Calculated properties

At the optB86b-vdW level, the Zr_i^× defect in HfSe8TaZr2 (space group #12) (24-atom cell, from the pure elements) (remark: doubtful: it includes the strain energy of another functional's geometry) shows an E_f of -1.7 eV.
According to MACE-MPA-0 (machine-learned potential), the V_Sn^× defect in Nb2Sn3Zr3 (space group #193) (32-atom cell, from the pure elements) has an E_f of 3.4 eV.
According to SevenNet-0 (machine-learned potential), the V_Rh^× defect (next to 7 Ga, 6 Rh and 1 Sc) in Ga5Rh6Sc (space group #12) (36-atom cell, from the pure elements) has an E_f of 1.3 eV.
At the PET-MAD-S 1.6 (machine-learned potential) level, the Te_Se^× defect (site 6 of 7) in Pt3Se7TeZr (space group #156) (36-atom cell, from the pure elements) (remark: doubtful: it includes the strain energy of another functional's geometry) shows an E_f of 0.8 eV.
According to optPBE-vdW, the V_Zn^× defect in Ag3LaZn2 (space group #191) (36-atom cell, from the pure elements) (remark: doubtful: it includes the strain energy of another functional's geometry) has an E_f of 0.8 eV.
According to PBEsol, the V_S^× defect (4-fold site) in S4Sc3 (space group #139) (35-atom cell, Sc-rich) has an E_f of 0.5 eV.
At the r2SCAN+rVV10 level, the V_Al^× defect (site 1 of 2) in Al2FeLaO6 (space group #146) (40-atom cell, from the pure elements) (remark: not the ground state) shows an E_f of 10.0 eV.
According to N12, the B_i^× defect in GaMgPt5 (space group #123) (28-atom cell, from the pure elements) (remark: doubtful: it includes the strain energy of another functional's geometry) has an E_f of -0.9 eV.